Calculated properties

Si(001) surface with 2 Ge, 1 Si and 2 H atoms added (configuration 525819)
functional: our DFT code (PBEsol)
E − E$_{start}$: -1.07 eV

triclinic RbNa$_{5}$Be$_{8}$O$_{11}$ in P-1
functional: r²SCAN
formation enthalpy: -2.43 eV/atom

SiO2: α-quartz with 1 F, 1 N and 3 H added, in charge state −1, structure b95be7
functional: r²SCAN
E − E$_{start}$: -0.92 eV

hexagonal sodium fluoride(11-20) surface in P6$_{3}$/mmc
functional: r²SCAN
surface energy σ: 0.68 J/m²

orthorhombic LaGaSb$_{2}$ in C222$_{1}$
functional: r²SCAN, with faces that a learned potential relaxed and DFT didn't
E$_{f}$ (5 nm NP, from slabs relaxed by MLIP, not DFT): -0.624 eV/atom

hexagonal HfCu$_{4}$In in P-6m2
functional: r²SCAN
formation enthalpy: -0.15 eV/atom

TiN: the TiN(001) surface with 1 Cl, 1 O and 1 H added, and 1 Ti removed, structure 8b2ff9
functional: our DFT code (PBEsol)
E − E$_{start}$: -0.45 eV

⅔ Cl + ⅓ N on Ge(111) at +1% strain
functional: our DFT code (LDA)
remark: counted from the hydrogen-terminated face
additional surface stress: 3.06 N/m

YCuS2 in Pnma, (101) surface
functional: r²SCAN+rVV10
VBM depth below vacuum: 5.05 eV

triclinic Th$_{3}$WN$_{6}$ in P1
functional: r²SCAN
average volume per atom: 14.9 Å3/atom

TaO(AsO4) in P212121
functional: r²SCAN
formation enthalpy: -2.22 eV/atom

0.96 µm, 1×10¹⁵ cm⁻³ doped Al$_{3}$GaSb$_{4}$ layer
functional: VASP (mBJ)
voltage at breakdown: 27.9 V
electron threshold energy for impact ionization: 2.73 eV
electron v$_{d}$ at breakdown: 0.471 10⁷ cm/s

isolated zirconium in 2-nm-thick HfO$_{2}$ atop 1.4-nm-thick SiO$_{2}$
functional: VASP (HSE06 single points, Freysoldt)
binding energy: 0.000 eV
log₁₀(ΔV$_{th}$/mV): -0.742
log₁₀ of the gate dielectric leakage in A/cm²: -3.35
random telegraph noise as log₁₀(RTN/µV): 1.97

orthorhombic ThNi$_{3}$Al$_{2}$(010) surface in Cmmm, nonmagnetic calculation
functional: r²SCAN+rVV10
surface energy σ: 1.92 J/m²

CaMgSi2O6 in P-1
functional: r²SCAN
formation energy with respect to competing phases: 34 meV atom⁻¹

tetragonal ZrVAs in I4/mmm
functional: r²SCAN
crystal density: 7.14 g cm⁻³
formation energy with respect to competing phases: -78 meV atom⁻¹
atomisation energy per atom: 5.39 eV/atom
density of states at the Fermi energy: 0.52 per eV per atom